orthorhombic Cd2GeAs4 (space group No. 62), Sb_Ge, site fraction 1/4; PBEsol+D3 (remark: doubtful: it includes the strain energy of another functional's geometry); substitutional energy 0.82 eV